First-principles data

Task: estimate the DFT (PBEsol) result for an individual C atom on the (110) surface of V (remark: not checked against measurements; one such structure, met by chance).
Answer: ΔE_ads relative to the free atom, after incorporation into or rearrangement of the surface -9.201 eV